Computed values

crystal	symmetry	system	method	remark	result
Co5Cu2	Immm	(100) surface, 3.7 Å film	AM05	doubtful: it includes the strain energy of another functional's geometry	surface energy 2.89 J/m2
aluminum indium antimonide AlIn$_5$Sb$_6$	No. 157	-	GGA-PBEsol	-	bulk modulus 43 GPa
ZrNiBi	F-43m	(110) surface, 11.0 Å film	r²SCAN	-	surface energy 0.88 J/m2
calcium gallium silicide Ca$_8$Ga$_2$Si	No. 12	(110) facet, thickness t = 9.9 Å	BEEF-vdW	-	work function 3.00 eV